{"compound": "tungsten silicide", "space_group": "I4/mmm, #139", "system": "C11b crystal, stretched in the [001] direction, cell otherwise free to relax", "method": "r2SCAN meta-GGA", "lowest phonon frequency (over a small supercell's wavevectors without the translations, negative if imaginary, at 5% tensile strain) [THz]": 3.41, "lowest phonon frequency (over a small supercell's wavevectors without the translations, negative if imaginary, at 7.5% tensile strain) [THz]": 2.22}
{"compound": "amorphous In-Ga-Zn-O (In:Ga:Zn = 1:3:2)", "system": "Zn atom (neighbours O at 2.01, 2.02, 2.07, 2.13 and 2.25 Å; nearest metal Zn at 2.68 Å), melt-quench model no. 4, without defects", "method": "r2SCAN ΔSCF", "remark": "not checked against measurements; a learned potential made the glass", "core-level Zn 2p binding-energy shift (relative to its element's mean in the defect-free film) [eV]": -0.20}
{"compound": "amorphous fluorinated silicon oxide (SiOF) with 7 at.% fluorine (simulation cell Si36F8O68)", "system": "reaction Si-O + HCl → Si-Cl + H-O of one molecule with one Si-O bond, transition state for one representative 1.6 Å bond, attacked Si coordinated to 3 O and 1 F, leaving O coordinated to 2 Si at 136° to that bond", "method": "r2SCAN+rVV10", "remark": "the glass is a bond-switching model; the highest of 2 saddles", "imaginary wavenumber with the rest of the glass held still [cm-1]": 83, "distance from the attacked Si to the leaving O [Å]": 1.75, "distance from the attacked Si to the molecule's Cl [Å]": 2.57, "distance from the molecule's Cl to the transferred H [Å]": 1.78, "distance from the leaving O to the transferred H [Å]": 1.06}
{"compound": "amorphous In-Ga-Zn-O (In:Ga:Zn = 5:1:6)", "system": "Zn atom (bonded to 4 O; 2.24 Å from the defect) at an O vacancy holding one H (charge -1; as H on metal; the missing O was bonded to 1 In and 3 Zn; nearest metals Zn at 1.6 Å, Zn at 1.8 Å, In at 2.0 Å, Zn at 2.2 Å and Zn at 3.1 Å)", "method": "HSE06 on r2SCAN geometries", "remark": "such values missed their lab check; a learned potential made the glass; it may ionize in a larger cell; metals trap two of the electrons, and in HSE06 such forms are almost never as stable as charge +1", "quadrupole coupling C_Q of ⁶⁷Zn [MHz]": -29.6}
{"compound": "Hg2Rb", "space_group": "Imma, #74", "system": "structure optimized with r2SCAN, axes chosen so that c > b > a", "method": "r2SCAN + SOC + Boltzmann transport with a constant relaxation time", "remark": "the same calculation in r2SCAN missed its lab check on Hall coefficients for a constant mean free path", "ordinary weak-field Hall coefficient at 295 K (negative if electron-like) (field along a) [×10⁻¹⁰ m³/C]": -6.05, "ordinary weak-field Hall coefficient at 295 K (negative if electron-like) (field along b) [×10⁻¹⁰ m³/C]": -7.23, "ordinary weak-field Hall coefficient at 295 K (negative if electron-like) (field along c) [×10⁻¹⁰ m³/C]": -3.99, "ordinary weak-field Hall coefficient at 295 K (negative if electron-like) (averaged over directions) [×10⁻¹⁰ m³/C]": -5.75}
{"compound": "second transition state in the aqueous cleavage of the Ga-N bond of Ga(OH)2(H2O)-NHGa(OH)2(H2O) (a cluster model of GaN) by NH2OH (by its O)", "system": "3 further explicit waters, etchant at 1 mol/L, a path on which the metal first binds the new group; at this point: Ga-N breaks", "method": "ωB97M-V/SMD//B3LYP-D4", "Ga-N Wiberg bond order (bond to the leaving group)": 0.18, "intrinsic atomic orbital charge on the central Ga [e]": 1.29, "intrinsic atomic orbital charge on the leaving N [e]": -0.98}
{"compound": "doubly H-occupied O vacancy in amorphous indium gallium zinc oxide (In:Ga:Zn = 3:1:2)", "system": "site average", "method": "HISS", "remark": "a learned potential made the glass; not checked against measurements; in r2SCAN it would probably ionise first at some sites", "lowest single-hop barrier (charge 0, H moves among the metals) [eV]": 0.68}
{"compound": "reaction Ni(tmeda)* → Ni(CH3N(CH3)CH2CHN(CH3)CH3)* + H* on Si-terminated NiSi2(111)", "system": "tmeda: tetramethylethylenediamine", "method": "r2SCAN+rVV10//rev-vdW-DF2", "remark": "the same calculation in rev-vdW-DF2 missed its lab check", "activation barrier from the adsorbed reactant [eV]": 1.42}